Simulation summary

substitutional Be on the Ga site at the Pd(001)/GaAs(001) interface, 0.78×10¹⁴ cm⁻²
functional: r2SCAN meta-GGA
remark: a nearly equal site gives another shift; an idealized interface; this method failed its lab check on Si and Ge
Schottky barrier height change for electrons relative to the clean interface: -0.03 eV

Te in place of P at the interface of Au(001) on InP(001), 0.72×10¹⁴ per cm²
functional: r2SCAN meta-GGA
remark: the Fermi level reaches a band edge; an idealized interface; this method failed its lab check on Si and Ge
Schottky barrier height change for electrons relative to the clean interface: -0.16 eV

substitutional Sb on the As site at the Pt(001)/GaAs(001) interface, 1.56×10¹⁴ cm⁻²
functional: HSE06 hybrid DFT
remark: a coarse k-mesh; an idealized interface; the same calculation in r2SCAN failed its lab check on Si and Ge
Schottky barrier height change for electrons relative to the clean interface: 0.06 eV

interfacial gallium impurity on germanium lattice sites, NiGe(010) on Ge(001), 1.55×10¹⁴ cm⁻²
functional: r2SCAN meta-GGA
remark: the Fermi level reaches a band edge; an idealized interface; this method failed its lab check
Schottky barrier height change for electrons relative to the clean interface: 0.01 eV

Be_(Ga,In) at the TiN(001)/In0.5Ga0.5As(001) interface, 1.44×10¹⁴ cm⁻²
functional: r2SCAN meta-GGA
remark: the Fermi level reaches a band edge; includes band bending; an idealized interface; this method failed its lab check on Si and Ge
Schottky barrier height change for electrons relative to the clean interface: 0.66 eV

C54-TiSi2(010)/Si(001) interface with Co substituted for Ti, 1.35×10¹⁴ cm⁻²
functional: r2SCAN meta-GGA
remark: another sort of site lies lower; an idealized interface; this method failed its lab check
Schottky barrier height change for electrons relative to the clean interface: 0.11 eV

substitutional S on the Si site at the CoSi2(001)/Si(001) interface, sevenfold structure, 0.84×10¹⁴ cm⁻²
functional: r2SCAN meta-GGA
remark: another sort of site lies lower; an idealized interface; this method failed its lab check
Schottky barrier height change for electrons relative to the clean interface: -0.09 eV

Te_N at the Pt(311)/GaN(10-10) interface, 2.02×10¹⁴ cm⁻²
functional: HSE06 hybrid DFT
remark: a lone dopant may differ; an idealized interface; the same calculation in r2SCAN failed its lab check on Si and Ge
Schottky barrier height change for electrons relative to the clean interface: -0.34 eV

interfacial tin impurity on silicon lattice sites, NiSi(100) on Si(111), 1.3×10¹⁴ cm⁻²
functional: r2SCAN meta-GGA
remark: an idealized interface; this method failed its lab check
Schottky barrier height change for electrons relative to the clean interface: -0.04 eV

substitutional N on the Si site at the C49-TiSi2(131)/Si(111) interface, 0.65×10¹⁴ cm⁻²
functional: r2SCAN meta-GGA
remark: another sort of site lies lower; a nearly equal site gives another shift; an idealized interface; this method failed its lab check
Schottky barrier height change for electrons relative to the clean interface: 0.03 eV

H_i at the TiN(111)/GaN(10-10) interface, 3.03×10¹⁴ cm⁻²
functional: r2SCAN meta-GGA
remark: a lone dopant may differ; an idealized interface; this method failed its lab check on Si and Ge
Schottky barrier height change for electrons relative to the clean interface: -0.10 eV

Cl in an interstitial position at the interface of a C54-phase TiSi2(010) film with Si(001), 0.67×10¹⁴ cm⁻²
functional: r2SCAN meta-GGA
remark: another sort of site lies lower; an idealized interface; this method failed its lab check
Schottky barrier height change for electrons relative to the clean interface: -0.03 eV